Calculated properties

Crystal, Symmetry, System, Functional, Result
tetragonal ULi₃O₄, I4/mmm, +2% uniaxial strain along [100], PET-OMat-S (machine-learned potential), E(ε) − E(0) 2.262 meV atom⁻¹; uniaxial stress (tension positive) 3.333 GPa
trigonal AlInN₂, P3m1, +0.75% uniaxial strain along [0001], PET-OMat-S (machine-learned potential), E(ε) − E(0) 0.548 meV atom⁻¹; uniaxial stress (tension positive) 1.840 GPa
wurtzite magnesium telluride, -, +3% shear strain between [11-20] and [0001], DFT (r2SCAN), E(ε) − E(0) 1.105 meV atom⁻¹; shear stress component 0.350 GPa
rhombohedral WY₆O₁₂, R3̄, +1.2% uniaxial strain along [0001], DFT (r2SCAN), E(ε) − E(0) 1.300 meV atom⁻¹; uniaxial stress (tension positive) 2.537 GPa
tetragonal PtV, P4/mmm, +2% uniaxial strain along [001], MEAM (force field), E(ε) − E(0) 7.353 meV atom⁻¹; uniaxial stress (tension positive) 7.047 GPa
hexagonal GaBr₂I, P6₃/mmc, -1.5% biaxial strain in the (11-20) plane, DFT-PBEsol, E(ε) − E(0) 0.616 meV atom⁻¹; ⟨σ∥⟩ (tension positive) -0.146 GPa
orthorhombic Ga₂InNAs₂, Imm2, +2.25% shear strain between [100] and [001], PET-OMAD-S (machine-learned potential), E(ε) − E(0) 1.399 meV atom⁻¹; shear stress component 1.041 GPa
hexagonal SiGe, P6̄m2, "+1% biaxial strain in the (0001) plane, other dimensions held", DFT (LDA), E(ε) − E(0) 2.772 meV atom⁻¹; ⟨σ∥⟩ (tension positive) 2.121 GPa
monoclinic CdCu₂GeSeTe₃, Cm, -0.75% biaxial strain in the (001) plane, DFT (r2SCAN), E(ε) − E(0) 0.615 meV atom⁻¹; ⟨σ∥⟩ (tension positive) -0.488 GPa
C40 chromium disilicide, -, "+4.5% uniaxial strain along [11-20], other dimensions held", DFT-PBEsol, E(ε) − E(0) 28.14 meV atom⁻¹; uniaxial stress (tension positive) 16.23 GPa
triclinic Sn₃Ga₃Au₂CuZr₃, P1̄, -3% biaxial strain in the (010) plane, PET-MAD-S 1.6 (machine-learned potential), E(ε) − E(0) 19.61 meV atom⁻¹; ⟨σ∥⟩ (tension positive) -5.655 GPa
tetragonal SnHgAgCuS₄, I4̄, +2.25% biaxial strain in the (001) plane, DFT-PBEsol, E(ε) − E(0) 3.817 meV atom⁻¹; ⟨σ∥⟩ (tension positive) 1.220 GPa
tetragonal CuPd₂Fe, P4/mmm, "+1.5% uniaxial strain along [001], other dimensions held", MACE-MPA-0 (machine-learned potential), E(ε) − E(0) 2.015 meV atom⁻¹; uniaxial stress (tension positive) 2.942 GPa
A15 V3Ir, Pm-3n, +2.4% biaxial strain in the (111) plane, PET-OMAD-S (machine-learned potential), E(ε) − E(0) 18.01 meV atom⁻¹; ⟨σ∥⟩ (tension positive) 8.803 GPa
wurtzite InP, P63mc, -0.8% biaxial strain in the (11-20) plane, Vashishta (force field), E(ε) − E(0) 1.244 meV atom⁻¹; ⟨σ∥⟩ (tension positive) -0.901 GPa
LaFBr2, P63/mmc, +1.5% uniaxial strain along [11-20], BEEF-vdW, E(ε) − E(0) 1.077 meV atom⁻¹; uniaxial stress (tension positive) 0.840 GPa
rhombohedral Ga₂In₅Sb₃As₄, R3m, -3.6% uniaxial strain along [0001], CHGNet 0.3.0 (machine-learned potential), E(ε) − E(0) 2.296 meV atom⁻¹; uniaxial stress (tension positive) -0.584 GPa
monoclinic Pt₅Ta, C2/m, +3% biaxial strain in the (001) plane, EAM (force field), E(ε) − E(0) 8.717 meV atom⁻¹; ⟨σ∥⟩ (tension positive) 2.427 GPa
LiNbO3-type zinc metastannate, R3c, "+2.25% uniaxial strain along [0001], other dimensions held", DFT (r2SCAN), E(ε) − E(0) 4.747 meV atom⁻¹; uniaxial stress (tension positive) 5.945 GPa
trigonal Mg₅CaAs₄, P3̄m1, "-4.5% biaxial strain in the (10-10) plane, other dimensions held", MACE-MPA-0 (machine-learned potential), E(ε) − E(0) 37.94 meV atom⁻¹; ⟨σ∥⟩ (tension positive) -6.592 GPa
monoclinic ZnHg₂Cd₂Se₅, Cm, +0.75% biaxial strain in the (001) plane, Stillinger-Weber (force field), E(ε) − E(0) 0.868 meV atom⁻¹; ⟨σ∥⟩ (tension positive) 0.684 GPa
greenockite (cadmium sulfide), -, +1% uniaxial strain along [0001], AM05, E(ε) − E(0) 0.455 meV atom⁻¹; uniaxial stress (tension positive) 0.692 GPa
scheelite-type calcium molybdate, -, -1.5% uniaxial strain along [110], DFT (r2SCAN), E(ε) − E(0) 1.072 meV atom⁻¹; uniaxial stress (tension positive) -1.778 GPa
rhombohedral SnCdPb₂Se₄, R3m, "+1.6% uniaxial strain along [0001], other dimensions held", DFT-PBEsol, E(ε) − E(0) 1.667 meV atom⁻¹; uniaxial stress (tension positive) 1.257 GPa